| Crystal | Space group | Case | Theory | Remark | Result |
|---|---|---|---|---|---|
| trigonal lithium metaniobate | - | K at an interstitial site (K_{i}) | r2SCAN | a lower state may be missing | unpaired electrons (charge 0) 1 |
| hafnium zirconate | P-1, triclinic | substitutional Pd on the Zr site (Pd_{Zr}), alloy with ordered site occupancies | r2SCAN | the spin is unsure | unpaired electrons (charge 0) 0.0; unpaired electrons (charge -1) 1; unpaired electrons (charge -2) 0.0; unpaired electrons (charge -3) 1; unpaired electrons (charge -4) 0.0; local moment on the Pd atom (charge -1, in its PAW sphere) 0.64 μB |
| CH3-terminated Si(111) (one CH3 per surface Si atom) | - | C atom (in CF2; bonded to 2 F, and to C and Si of the surface) of reacted CF2 (turned into C2H3F2 (with CH3 from the slab, on Si)), surface coverage 0.87 nm⁻² | PBEsol ΔSCF on r²SCAN+rVV10 geometries | other products may be lower | core-level C 1s binding energy (from the vacuum level of the adsorbate-free surface, calibrated to one measured line) 292.45 eV |
| clean β-Ga2O3(010) slab | - | ordered monolayer of the phosphonic acid C4H11O3P (R-PO(OH)2 → RPO3H* + H*, R = butyl, H* on a surface anion), packing density 1.46 molecules/nm², 1 per supercell | r²SCAN+rVV10 on rev-vdW-DF2 geometries | not checked against measurements; the uncoated surface has a lower, rebuilt form; protons moved, so the layer isn't quite the equation's product | reaction energy per molecule (from the uncoated surface and the gas, negative if favourable) -5.00 eV |
| Ti at the Σ9 (221)[1-10] symmetric tilt grain boundary in bcc Mo | - | 1.12 solute atoms per nm² | PBEsol | the same calculation in r2SCAN missed its lab check | segregation energy from its most stable site in bulk Mo (negative if bound) (most stable site) -0.21 eV |
| gaseous AsH2Br | - | name: bromoarsine | binary-encounter-Bethe (BEB) theory on G0W0 levels//ωB97X-D3(BJ) | this method missed its lab check | peak total electron-impact ionization cross section 9.41 Å² |
| an intermediate of the gas-phase ligand exchange Mo(N(CH3)2)4 + SiH2I2 → Mo(N(CH3)2)3I + SiH2IN(CH3)2 | - | singlet, with both the old and the new bonds | ωB97M-V//ωB97X-D3(BJ) (ωB97X-V for some structures) | not checked against measurements | enthalpy at 298 K relative to the separated reactants -10.6 kJ/mol |
| In vacancy close to the interface between Al2O3 and the cation-terminated (001) surface of In0.5Ga0.5As | - | 0.3 Å in from the Al2O3-covered, cation-terminated bottom (001) surface of In0.5Ga0.5As, interface 2, site coordinated to 2 As and 3 O | HISS | one site in one model; the defect moves or rebonds away from this site; includes a wider rearrangement of the stack; not converged with the cell's size; the same calculation in HSE06 missed its lab check | effective correlation energy U (charge +1) 1.47 eV; effective correlation energy U (charge 0) -0.83 eV |